Q: What does hybrid DFT (HSE06) give for a Si dangling bond (backed by three Si, a model of the Pb1 centre) near the interface of SiO2 on (001) silicon (model 2) (1.1 Å into the Si from interface 2, total charge 0, reaction: Si-H → H in one of that atom's back bonds) (remark: one path at one site in one model; the bonds that change differ from those named; an end point may not be fully relaxed; more than one step, with one saddle converged; this method missed its lab check)?
A: The forward activation energy is 1.92 eV and the barrier height for the reverse reaction is 0.46 eV.

Q: What does RPBE give for V_O near the interfaces of SiO2 on the two polar faces of 4H-SiC (0.9 Å into the amorphous SiO2 from interface 1, the Si face, (0001), of 4H-SiC against SiO2, total charge 0, reaction: Si-Si + H2 → Si-H + H-Si) (remark: one path at one site in one model; may include a change elsewhere in the stack; not checked against measurements)?
A: The forward activation energy is 1.41 eV, the barrier height for the reverse reaction is 2.12 eV and the reaction energy is -0.70 eV.

Task: estimate the r²SCAN+rVV10 result for a regular Si-O bond near the interface of Al2O3 on Si(001) (0.0 Å into the Si from interface 1, the upper (001) face of Si against Al2O3, total charge 0, reaction: Si-O + H2O → Si-OH + H-O) (remark: one path at one site in one model; the bonds that change differ from those named; not checked against measurements).
Answer: forward activation energy 2.13 eV, barrier height for the reverse reaction 0.86 eV and reaction energy 1.27 eV

Task: estimate the DFT (r2SCAN) result for a threefold-coordinated Ga with a dangling bond, bonded to two As and one O, near the interface of Al2O3 on the Ga-terminated GaAs(001) surface (0.8 Å into the GaAs from interface 1, the upper cation-terminated (001) face of GaAs against Al2O3, total charge -1, reaction: Ga-H + H in a bond of the channel → bare Ga + H2) (remark: one path at one site in one model; the H2 is bound to the site; an end point may not be fully relaxed; the path dips below its start; not checked against measurements).
Answer: forward activation energy 1.00 eV and reaction energy 0.86 eV

Q: What does DFT (r2SCAN) give for O vacancy near the amorphous SiO2/amorphous InGaZnO4 interface (model 2) (1.8 Å into the amorphous SiO2 from interface 1, total charge 0, reaction: Si-Si + NH3 → Si-NH2 + H-Si) (remark: one path at one site in one model; may include a change elsewhere in the stack; more than one step, with one saddle converged; not checked against measurements)?
A: The forward activation energy is 0.49 eV and the barrier height for the reverse reaction is 2.62 eV.

Task: estimate the HISS result for an O vacancy near the SiO2/Si0.75Ge0.25(001) interface, with Si0.75Ge0.25 strained to Si (0.1 Å into the amorphous SiO2 from interface 1, total charge 0, reaction: Si-Si + HF → Si-F + H-Si) (remark: one path at one site in one model; not checked against measurements).
Answer: forward activation energy 1.84 eV, barrier height for the reverse reaction 3.32 eV and reaction energy -1.48 eV

Task: estimate the DFT (r2SCAN) result for O vacancy in the vicinity of the a-In2O3/a-HfO2 interface (0.6 Å into the amorphous In2O3 from interface 1, total charge 0, reaction: the O vacancy + H2 → 2 H on its cations) (remark: one path at one site in one model; not checked against measurements).
Answer: forward activation energy 1.13 eV, barrier height for the reverse reaction 1.01 eV and reaction energy 0.12 eV

Task: estimate the LC-ωPBE result for a Si dangling bond back-bonded to three Si atoms near the HfSiO4/Si(001) interface (0.5 Å into the Si from interface 2, the lower (001) face of Si against HfSiO4, total charge 0, reaction: Si• + H2 → Si-H + H) (remark: one path at one site in one model; the released atom ends up bonded, not free; an end point may not be fully relaxed; more than one step, with one saddle converged; the same calculation in HSE06 missed its lab check).
Answer: forward activation energy 1.04 eV

Task: estimate the DFT (r2SCAN) result for an O vacancy near the interface of amorphous Al2O3 on amorphous InGa3Zn2O8 (6.7 Å into the amorphous InGa3Zn2O8 from interface 2, total charge +1, reaction: H in the O vacancy → the vacancy + H on a nearby anion) (remark: one path at one site in one model; an end point may not be fully relaxed; more than one step, with one saddle converged; not checked against measurements).
Answer: forward activation energy 1.24 eV

Task: estimate the HISS result for a Si dangling bond (backed by two Si and one Ge, a model of the Pb1 centre) near the interface of SiO2/Si0.5Ge0.5(001) interface with the Si0.5Ge0.5 strained to Si (1.0 Å into the Si0.5Ge0.5 from interface 1, total charge +1, reaction: Si-H + H on an anion → bare Si + H2) (remark: one path at one site in one model; the reactants have a lower arrangement; the same calculation in HSE06 missed its lab check).
Answer: forward activation energy 0.38 eV

Q: What does hybrid DFT (HSE06) give for an O vacancy near the interface of amorphous Al2O3 on amorphous InGaZnO4 (2.0 Å into the amorphous Al2O3 from interface 1, total charge +2, reaction: H in the O vacancy + H on a nearby anion → the vacancy + H2) (remark: one path at one site in one model; not checked against measurements)?
A: The forward activation energy is 1.55 eV, the barrier height for the reverse reaction is 0.42 eV and the reaction energy is 1.13 eV.

Q: What does DFT (r2SCAN) give for an N dangling bond (backed by three Ga) near the interface of SiO2 on the polar faces of GaN (0.8 Å into the GaN from interface 2, the N face, (000-1), of GaN against SiO2, total charge 0, reaction: N-H → bare N + H on a nearby anion) (remark: one path at one site in one model; not checked against measurements)?
A: The forward activation energy is 1.37 eV, the barrier height for the reverse reaction is 0.13 eV and the reaction energy is 1.24 eV.

Task: estimate the hybrid DFT (HSE06) result for a regular O atom near the interface of amorphous Al2O3 on β-Ga2O3(-201) (2.6 Å into the amorphous Al2O3 from interface 2, total charge +1, reaction: O-H → H on another O, sought towards the channel's middle) (remark: one path at one site in one model; not checked against measurements).
Answer: forward activation energy 0.20 eV

Q: What does HISS give for ordinary Ga–O bond in the vicinity of the interface of amorphous Al2O3 on amorphous In3GaZn2O8 (0.4 Å into the amorphous Al2O3 from interface 1, total charge 0, reaction: Ga-O + HF → Ga-F + H-O) (remark: one path at one site in one model; an end point may not be fully relaxed; not checked against measurements)?
A: The forward activation energy is 0.17 eV, the barrier height for the reverse reaction is 0.17 eV and the reaction energy is 0.00 eV.

Task: estimate the RPBE result for an O vacancy near the interface of amorphous HfO2 on amorphous InGaZn4O7 (6.7 Å into the amorphous InGaZn4O7 from interface 1, total charge 0, reaction: the O vacancy + H2 → 2 H on its cations) (remark: one path at one site in one model; not checked against measurements).
Answer: forward activation energy 1.58 eV, barrier height for the reverse reaction 0.67 eV and reaction energy 0.92 eV

Task: estimate the LC-ωPBE result for a near-interface Si dangling bond backed by three N, Si3N4 on the polar faces of Al0.25Ga0.75N (1.0 Å into the amorphous Si3N4 from interface 2, the N face, (000-1), of Al0.25Ga0.75N against Si3N4, total charge 0, reaction: among the atoms of Si• + HCl, a step that breaks N-Si and Si-H and forms N-H and Si-Cl) (remark: one path at one site in one model; a more direct path may be much lower; the dangling bond's spin starts on another atom; not checked against measurements).
Answer: forward activation energy 1.03 eV